| Formula | Space group | Method | Volume [Å³/atom] |
|---|---|---|---|
| MoZn<sub>7</sub> | Fm-3m | rev-vdW-DF2 | 14.7 |